Calculated properties

## orthorhombic GaTlO$_2$ (space group Ima2)
DFT-PBEsol results
computed band gap: 2.15 eV

## orthorhombic Hg$_4$CdSeTe$_4$ (space group Imm2), (001) biaxial strain, ε = -3%
DFT-r2SCAN results
computed band gap: 0.00 eV

## orthorhombic In$_3$GaP$_2$Sb$_2$ (space group Amm2)
DFT-HSE06 results
computed band gap: 0.31 eV

## stannite-type ZnCu$_2$SiS$_4$, (110) biaxial strain, ε = -0.8%
DFT (LDA) results
computed band gap: 1.17 eV
lab value: unstrained ZnCu2SiS4 (wurtz-stannite, Pmn21): band gap = 3.1 eV (indirect, E parallel to c, extrapolated to 0 K)